First-principles data

crystal & case & method & remark & result \\
\hline
amorphous HfO$_2$ with a surface OH density of 6.7 nm⁻² & In atom (bonded to 3 C, and to O of the surface) of intact adsorbed InMe3, 0.84 nm⁻² coverage & r2SCAN+rVV10 & one small patch, and a learned potential made the glass & shortest bond length In-C 2.18 Å; longest bond length In-C 2.22 Å; bond length In-O (to the surface) 2.35 Å; height above the adsorbate-free surface's top heavy atom -0.2 Å \\
rutile TiO2 with 1 Ge for Ti in 8 formula units & (101) film clamped to the lattice of SnO2, space group P1 & DFT-PBEsol & not checked against measurements & lowest zone-center optical phonon (24-atom cell, no LO-TO splitting) 79 cm-1; highest zone-center optical phonon (24-atom cell, no LO-TO splitting) 762 cm-1 \\
benzotriazole adsorbed on bare Si(100), with buckled dimers (p(2×2)) & adsorbed as the whole molecule, 0.85 per square nanometre & r2SCAN+rVV10 & - & vacuum level shift on adsorption -1.57 eV \\
the reaction ring-C6* → chain-C6* on Al-terminated γ-TiAl(110) & chain-C6: a chain of bare carbon atoms, ring-C6: a ring of bare carbon atoms & r2SCAN+rVV10//rev-vdW-DF2 & not checked against measurements; the surface itself rearranges; the slab's lower magnetic state isn't used & reaction energy (each species adsorbed separately) -2.10 eV \\
non-crystalline Ga$_2$O$_3$ & Ga atom (bonded to 4 O; 3.77 Å from the defect) at an O vacancy (charge 0; the missing O was bonded to 4 Ga; nearest metals Ga at 1.4 Å, Ga at 2.0 Å, Ga at 2.1 Å, Ga at 2.2 Å and Ga at 3.4 Å) & LAK on r2SCAN geometries & such values missed their lab check; a learned potential made the glass & quadrupole coupling C_Q of ⁷¹Ga 18.9 MHz \\
Pt(111)/a-SiO$_2$/Pt(111) & O atom (bonded to 1 Si at 1.59 Å and 1 Pt at 2.00 Å with an angle of 132°; 1.8 Å into the amorphous SiO2 from the electrode's outer plane) in a stack & DFT (r2SCAN) & one small model of the interface; the stack has a lower, rebuilt form & Bader charge of O (ground state) -1.35 e; gain of electrons on the atom with a core hole (in the bands within about 1 eV of the Fermi level) -0.05 \\
gas-phase dissociation InCl2(NEtMe) → InCl(NEtMe) + Cl & - & r2SCAN-D4//ωB97X-D3(BJ) & not checked against measurements & bond dissociation energy at 0 K 3.59 eV \\
an isolated pair of neutral He and Cr atoms & lowest electronic state found, the interaction energy over the bare nuclei's repulsion & scalar-relativistic r2SCAN & not checked against measurements & screening function (2 Å apart) 0.00109; screening function (2.2 Å apart) 0.000774; screening function (2.4 Å apart) 0.000553; screening function (2.6 Å apart) 0.000389; screening function (2.8 Å apart) 0.000267 \\
reaction SiF$_2$I⁺(g) → SiF$_2$⁺(g) + I(g) & - & ωB97M-V//ωB97X-D3(BJ) & not checked against measurements & dissociation energy at 0 K 3.65 eV \\
Al$_2$O$_3$(0001) (α phase, clean surface) & intact adsorbed WF6, 0.73 nm⁻² coverage & r2SCAN on r2SCAN+rVV10 geometries & partly dissociated, with a bond stretched by over 18%; at best metastable, as a reacted form is lower; a bond of the surface opens & shift of the vacuum level by the adsorbate (relative to the adsorbate-free surface) 0.67 eV \\
gas-phase reaction TaCl5(NH2Me) → TaCl5 + MeNH2 & - & a collision-limit estimate on r2SCAN-D4//PBE0-D3(BJ) & not checked against measurements & log10 of an upper bound on the high-pressure rate constant in s⁻¹ (200 °C) 4.5; log10 of an upper bound on the high-pressure rate constant in s⁻¹ (300 °C) 6.9; log10 of an upper bound on the high-pressure rate constant in s⁻¹ (400 °C) 8.5 \\
ruthenocene on clean Ir(111) & adsorbed as the whole molecule, 0.98 per square nanometre & r2SCAN+rVV10 & partly dissociated, with a bond stretched by over 18%; at best metastable, as a reacted form is lower in r2SCAN+rVV10 & shortest bond from adsorbate Ru to surface Ir 2.60 Å; shortest bond from adsorbate C to surface Ir 2.10 Å; shortest bond from adsorbate H to surface Ir 1.94 Å; largest change in Ru-C bond length on adsorption 0.719 Å; largest change in C-C bond length on adsorption 0.088 Å; largest change in C-H bond length on adsorption 0.074 Å \\
Co(CO)⁻ + NO channel of dissociative attachment to Co(CO)(NO) in the gas phase & - & PBE0-D3(BJ)//ωB97X-D3(BJ) & not checked against measurements & thermochemical threshold energy at 0 K 1.37 eV \\
polar o-HfO$_2$ with 3.12% of the cations replaced by Ca and 1.56% of the O sites left vacant as compensation & uniform cation-plane-crossing switching path through Pbcm (oxygen crosses), (001) film, ε$_{biax}$ = -1%, one quasirandom Hf$_{31}$CaO$_{63}$ cell & HSE06 on r2SCAN+rVV10 geometries & not checked against measurements & switching barrier 184.7 meV per formula unit \\
beta-silicon nitride & substitutional Rh impurity at the Si site, spin-polarized, total moment 0 μB at charge state -3 and 1 μB at charge state -4 & DFT (r2SCAN) & one charge is never the lowest (negative U); the spin is unsure; an unsure charge correction; such barriers missed their lab check, and real ones can be far lower & classical capture barrier from the configuration-coordinate curves (electron capture at charge -3) 0.01 eV; Marcus capture barrier (electron capture at charge -3) 0.00 eV; Marcus capture barrier (hole capture at charge -4) 2.13 eV \\
clean bixbyite Y$_2$O$_3$(111) & ligand transfer O* + Hacac → O-H* + acac*, which hands acac to a top Y atom (originally bonded to 5 O), simulation cell with a 1.94 nm² cross-section parallel to the surface & transition-state theory on rev-vdW-DF2//r2SCAN+rVV10 & not checked against measurements; a lower path may exist & log10 of the rate constant of crossing the barrier in s⁻¹ (from the adsorbed state, 150 °C) 11.6; log10 of the rate constant of crossing the barrier in s⁻¹ (from the adsorbed state, 250 °C) 11.8; log10 of the rate constant of crossing the barrier in s⁻¹ (from the adsorbed state, 350 °C) 12.0 \\
amorphous 3:1:2 indium-gallium-zinc oxide & Ga atom (bonded to 4 O; 3.41 Å from the defect) at an O vacancy holding one H (charge +1; as H on metal; the missing O was bonded to 2 In and 1 Ga; nearest metals Ga at 1.8 Å, In at 2.2 Å, In at 2.4 Å, Ga at 3.4 Å and Zn at 3.5 Å) & DFT (r2SCAN) & not checked against measurements; a learned potential made the glass; without the cell's charged background, about 0.2 eV higher per unit of positive charge; with the core hole its sign may differ & initial-state Ga 1s binding-energy shift (relative to its element's mean in the defect-free film) -0.04 eV; initial-state Ga 1s binding-energy shift (relative to the same atom without the defect) 0.02 eV \\
GaN in the NaCl (B1) structure containing 25% zinc and 25% hafnium on the metal sites & zero external stress, random alloy modelled by one Ga$_{24}$Zn$_{12}$Hf$_{12}$N$_{48}$ SQS & DFT (LDA) & the same calculation in HSE06 missed its lab check & calculated band gap (counting any defect levels) 1.51 eV \\
zinc-blende gallium(III) arsenide & substitutional Hf impurity at the Ga site, charge +1, atom: Ga with 4 As at 2.44 to 2.48 Å, 4.1 Å from the defect & r2SCAN ΔSCF & such values missed their lab check, which had only other elements; one k-point can split like atoms by about 0.3 eV & core-level Ga 2p binding-energy shift (relative to the perfect crystal) 0.27 eV; initial-state part of the Ga 2p shift (relative to the perfect crystal) 0.28 eV; final-state (screening) part of the Ga 2p shift (relative to the perfect crystal) -0.01 eV \\
non-crystalline InGaZnO$_4$ formed by cooling at 270 kelvin per picosecond & In atom (bonded to 5 O; 3.65 Å from the defect) at an O vacancy (charge 0; the missing O was bonded to 1 In, 1 Ga and 1 Zn; nearest metals Ga at 1.6 Å, In at 2.4 Å, Zn at 2.5 Å, Zn at 2.8 Å and In at 3.0 Å) & LAK on r2SCAN geometries & such values missed their lab check, which had only other elements; a learned potential made the glass; it may ionize in a larger cell; the sign means little, as η is near 1 & quadrupole coupling C_Q of ¹¹⁵In -175 MHz \\
CH$_3$O adsorbed on the (110) facet of Al$_3$Ti with Al as the terminating layer & - & RPBE//rev-vdW-DF2 & the same calculation in rev-vdW-DF2 missed its lab check & formation energy (against CH4(g), H2O(g) and H2(g)) 0.37 eV \\
H_O (one H on an O site) in amorphous In-Ga-Zn oxide with In:Ga:Zn = 1:3:2 & Ga–H–Zn bridge in charge state -1, Ga–H 1.70 Å, H–Zn 1.85 Å, min. H···O separation 2.45 Å & DFT (r2SCAN) & a learned potential made the glass; this method's wavenumbers just missed their lab check & highest harmonic wavenumber of H 1401 cm-1; Bader charge of H -0.49 e \\
clean Mo(110) surface & MoO2Cl2 adsorbed on a full inhibitor layer of acetylacetone (enol) (bound by Hacac → C5H7O2* + ½ H2; 3.3 per nm²), at a gas pressure of 10 Pa, in a 1.54 nm² simulation cell & transition-state theory on r2SCAN+rVV10 & not checked against measurements; the adsorbed precursor is ionized, so this holds only at about one per cell; with estimated vibrations & log10 of the equilibrium fractional coverage by the intact molecule, ignoring reactions (400 °C) -7.4 \\
gas-phase reaction Mo(CO)5(NMe3) → Mo(CO)4(NMe3) + CO & - & a collision-limit estimate on ωB97M(2)//PBE0-D3(BJ) & not checked against measurements & log10 of an upper bound on the high-pressure rate constant in s⁻¹ (200 °C) 1.4; log10 of an upper bound on the high-pressure rate constant in s⁻¹ (300 °C) 4.3; log10 of an upper bound on the high-pressure rate constant in s⁻¹ (400 °C) 6.2 \\